formula & space group & case & method & remark & result \\
\hline
an extra Pt atom in hydrogenated amorphous silicon nitride (SiN:H) with 20% H & - & mean over cells' lowest sites & PBEsol on r2SCAN geometries & not checked against measurements; the glass is a bond-switching model; charge or spin leaves the guest in some cells; an electronic state is unsure; the guest binds to a flaw of the glass in some cells; inside a band & E(3+/2+) - E_VBM -0.65 eV \\
ordered In0.25Al0.75P & No. 215 & substitutional Rh impurity at the Al site, alloy with ordered site occupancies & DD-RSH-CAM & less sure for a partly filled d or f shell; a charge may not be stable & E(2+/1+) - E_VBM 0.12 eV; E_CBM - E(2+/1+) 2.43 eV \\
ordered Ga0.25Al0.75P & No. 215 & substitutional Pt impurity at the Ga site, alloy with ordered site occupancies & DD-RSH-CAM & spin-orbit coupling matters here, and is left out; less sure for a partly filled d or f shell & E(1+/0) - E_VBM 0.67 eV; E_CBM - E(1+/0) 1.79 eV; E(0/1-) - E_VBM 1.38 eV; E_CBM - E(0/1-) 1.08 eV; E(1-/2-) - E_VBM 1.96 eV; E_CBM - E(1-/2-) 0.50 eV \\
rhombohedral LaAlO3 & - & vacant O site, overall spin moment 0 μB when the defect charge is +2, 1 μB when it is +1 & HISS & this method missed its lab check & E(2+/1+) - E_VBM 4.16 eV; E_CBM - E(2+/1+) 2.00 eV \\
α-quartz GeO2 & No. 152 & substitutional P impurity at the Ge site, overall spin moment 1 μB when the defect charge is 0, 0 μB when it is -1 & HISS & one charge is never the lowest (negative U); this method missed its lab check & E(0/1-) - E_VBM 5.08 eV; E_CBM - E(0/1-) 1.84 eV \\
diamond cubic Si & - & substitutional Sn dopant complexed with a substitutional Ga dopant, overall spin moment 1 μB when the defect charge is 0, 0 μB when it is -1 & DD-r2SCAN & the pair isn't bound at some charges & E(0/1-) - E_VBM 0.21 eV; E_CBM - E(0/1-) 0.94 eV \\
substitutional defect Ca_W in an unsupported 2H-WS2 sheet one monolayer thick & - & - & r2SCAN+rVV10 + spin-orbit coupling & such values missed their lab check & E(0/1-) - E_VBM 0.74 eV; E_CBM - E(0/1-) 0.97 eV; vacuum-aligned ε(0/-1) -4.99 eV; E(1-/2-) - E_VBM 1.70 eV; E_CBM - E(1-/2-) 0.01 eV; vacuum-aligned ε(-1/-2) -4.02 eV \\
4H-SiC & P63mc & Si on C's site next to interstitial H, on the quasi-cubic site of C, net spin 0 μB at charge +1 and 1 μB at charge 0, in a metastable form at charge 0 & DD-r2SCAN & one charge is never the lowest (negative U) & E(1+/0) - E_VBM 2.35 eV; E_CBM - E(1+/0) 1.16 eV \\
Al7BN8 & Cm & Co on Al's site, an ordered alloy, on the 4b site with 4 N neighbours at a mean 1.90 Å & r2SCAN with HSE06 band edges & less sure for a partly filled d or f shell; an unsure finite-size correction; the host's gap may be too narrow; this method missed its lab check & E(3+/2+) - E_VBM 0.51 eV; E_CBM - E(3+/2+) 4.58 eV \\
ordered Ga0.75Al0.25P & No. 215 & interstitial Pd, alloy with ordered site occupancies & G0W0@r2SCAN + r2SCAN relaxation energies & not converged with the cell's size; a lower state may be missing; less sure for a partly filled d or f shell; a charge may not be stable; not checked against measurements & E(1+/0) - E_VBM 0.02 eV \\
wurtzite GaN & No. 186 & interstitial H complexed with a substitutional Fe impurity at the Ga site, spin-polarized, total moment 5 μB at charge state +1 and 4 μB at charge state 0, not the lowest-energy structure but a metastable one at charge state 0 & HSE06 & - & E(1+/0) - E_VBM 1.53 eV; E_CBM - E(1+/0) 1.69 eV \\
ordered In0.75Al0.25As & No. 215 & interstitial Pt, alloy with ordered site occupancies & r2SCAN+rVV10 with HSE06 band edges & a lower state may be missing; spin-orbit coupling matters here, and is left out; less sure for a partly filled d or f shell & E(1+/0) - E_VBM 0.30 eV; E_CBM - E(1+/0) 0.73 eV \\